Simulation summary

[r²SCAN+rVV10] F-43m BP(111)B on 4H SiC(0001)A: work of separation = 6.33 J/m², shortest distance across = 1.75 Å, interface dipole = 1.31 eV
[r²SCAN+rVV10] α-Mg3Sb2(0001)/cubic InSb(111)B, coincidence cell 2: work of separation = 0.994 J/m², shortest distance across = 2.75 Å, interface dipole = -0.563 eV
[r²SCAN+rVV10] tetragonal LaOBr(001)/hexagonal WSe2(0001): work of separation = 0.245 J/m², shortest distance across = 3.70 Å, interface dipole = -0.100 eV
[r²SCAN+rVV10] cubic KMgF3(100)/antifluorite Li2O(111): work of separation = 0.793 J/m², shortest distance across = 1.91 Å, interface dipole = 0.937 eV
[r²SCAN+rVV10] Fm-3m BaF2(110) on Fd-3m ZnGa2O4(110): work of separation = 0.931 J/m², shortest distance across = 1.98 Å, interface dipole = -2.11 eV
[r²SCAN+rVV10] Cu(001) on TiO2-ended SrTiO3(001) (cubic perovskite structure) (remark: this method failed a lab check: a work of adhesion's change between two substrates): work of separation = 1.26 J/m², work of adhesion (at most twice the metal's surface energy) = 1.26 J/m², contact angle = 112 degrees
[r²SCAN+rVV10] P63/mcm Sc5Si3(0001) on P-3m1 CaMg2Sb2(0001) (remark: this method failed a lab check: work of separation): work of separation = 2.20 J/m²
[r²SCAN+rVV10] cubic KNiF3(100)/cubic BaSnO3(100): work of separation = 2.36 J/m², shortest distance across = 1.94 Å, interface dipole = 1.57 eV
[r²SCAN+rVV10] hexagonal Tc(10-10)/rock-salt MgO(100) (remark: this method failed a lab check: work of separation): work of separation = 1.03 J/m²
[r²SCAN+rVV10] P42/mnm MgF2(110) on Fd-3m Si(110): work of separation = 0.832 J/m², shortest distance across = 1.79 Å, interface dipole = -0.433 eV
[r²SCAN+rVV10] hexagonal GaN(10-10)/hexagonal MoTe2(0001): work of separation = 0.489 J/m², shortest distance across = 3.28 Å, interface dipole = 0.257 eV
[r²SCAN+rVV10] fcc Th(111)/orthorhombic HfTe5(010): work of separation = 1.23 J/m², shortest distance across = 2.99 Å, contact potential = -0.889 eV
[r²SCAN+rVV10] body-centered tetragonal In(110)/β-YSF(0001) (remark: this method failed a lab check: work of separation): work of separation = 0.381 J/m²
[r²SCAN+rVV10] TiO2(112) [I4_1/amd]/cubic AlAs(110): work of separation = 0.897 J/m², shortest distance across = 1.74 Å, interface dipole = -0.150 eV
[r²SCAN+rVV10] 1T-PdTe2(0001)/hexagonal MoTe2(0001) (remark: this method failed a lab check: work of separation): work of separation = 0.322 J/m²
[r²SCAN+rVV10] bcc Mo(110)/monoclinic ZnSiO3(110) (remark: this method failed a lab check: work of separation): work of separation = 1.95 J/m²